DFT results

Q: What does r2SCAN+SOC give for BaCaPb4 (Pnma)?
A: The density of states within about 0.4 eV of the Fermi level is 0.466 states/eV per atom.